crystal	symmetry	case	theory	result
ordered W0.5Mo0.5Se2	-	ultrathin sheet, +3.6% in-plane uniaxial strain perpendicular to the shortest lattice vector, other dimensions fixed	DFT-HSE06	computed smallest direct gap 1.878 eV
CdInAlO4	R3m	-	DFT-PBEsol	hole mass (harmonic mean over directions) 2.540 m_e